1. palladinite (PdO), [001] axis strained uniaxially by +2%: LDA strain energy per atom 2.867 meV per atom, stress along the uniaxial loading direction (positive for tension) 3.835 GPa
2. Zn3MgSe4 [P3m1]: MS1 volume 23.9 Å3/atom
3. SnGaTi4 [C2/m]: PBEsol formation energy -0.38 eV per atom
4. InScN2 [P-4m2]: PBEsol hole effective mass (harmonic mean over directions) 1.098 m0, shear modulus (VRH average) 44.05 GPa, Young's modulus (Voigt–Reuss–Hill average) 119.7 GPa, C11 232.5 GPa, C12 76.47 GPa
5. Cd3ZnS2Se2 [Cm]: r2SCAN volume 25.5 Å3/atom
6. MoMgSrRaO6 [F-43m], lattice parameters set to BaSrMgMoO6 values: PBEsol (remark: without LO-TO splitting) ω_max(Γ) 802 cm^-1
7. Sc3CuN2S2 [P-4m2]: r2SCAN computed energy gap 1.28 eV
8. Cu2MgSiSTe3 [Cm]: DD-r2SCANH computed minimum direct band gap 1.927 eV
9. Te [P3121], +1.5% shear strain between [0001] and [1-100]: vdW-DF3-opt1 (remark: doubtful: it relaxed to a cell whose proportions differ from the given one's by over 8%) min. optical phonon freq. at Γ (imag. as negative) 79.88 cm^-1
10. PdPtAl2 [P4/mmm]: PET-OMat-S (machine-learned potential) (remark: without LO-TO splitting) ω_max(Γ) 332 cm^-1
11. Mo2W [P-1], biaxial ε∥ = -3%, (010) plane: HISS average DOS within approximately ±0.2 eV of the Fermi level 0.349 states/eV per atom, strain energy per atom 50.88 meV per atom, average in-plane stress (σxx + σyy)/2 (tensile > 0) -18.16 GPa
12. NaAlSe2 [C2/c]: HSE06 computed energy gap 3.58 eV